* one Al atom on free-standing monolayer 1T-HfSe2 with one Se vacancy in the upper face: HSE06+rVV10 on r2SCAN+rVV10 geometries (remark: not checked against measurements; assumes that the spin changes freely) penetration barrier from above, relative to the landing site 1.72 eV, energy barrier for penetration through the sheet from below, measured from the landing site 1.16 eV